Q: What does optB88-vdW//rev-vdW-DF2 give for the reaction NiCp(NO)* + H* → Ni(NO)* + CpH* on Ni/Si-terminated NiSi(010) (axes b < a < c) (remark: the same calculation in rev-vdW-DF2 missed its lab check; the path may rise further; only an estimate, as no saddle converged)?
A: The activation energy relative to the separately adsorbed reactants is 1.41 eV.